Simulation summary

MGGAC gives the (100) facet of orthorhombic ZrTa₂C [#65] (9.6 Å slab) a work function Φ of 4.67 eV.

mBEEF gives the (11-20) surface of CrMo2CN2 [P-6m2] (8.5 Å film) a work function Φ of 4.38 eV.

HSEsol gives the (001) facet of orthorhombic NbRuP [#62] (7.1 Å slab) a work function Φ of 4.11 eV.

r2SCAN+SOC predicts that the (11-20) surface of Ti4C2SbP [P-6m2] (7.9 Å film) has a work function Φ of 4.11 eV.

vdW-DF3-opt2 predicts that the (001) surface of Zr8Cu [I4/mmm] (8.4 Å film) has a work function Φ of 3.85 eV.

r2SCAN+SOC predicts that the (111) facet of cubic Ir₃Rh [#221] (13.2 Å slab) has a work function Φ of 5.44 eV.

HSE predicts that the v(Sb)⁰ defect (site 5 of 6) in a sheet of Sb₆S₄Te₅ (calculated in a cell of 30 atoms) (remark: doubtful) has a work function Φ of 5.36 eV.

HSE predicts that the (010) facet of orthorhombic Rh₅Sn [#65] (5.8 Å slab) has a work function Φ of 4.67 eV.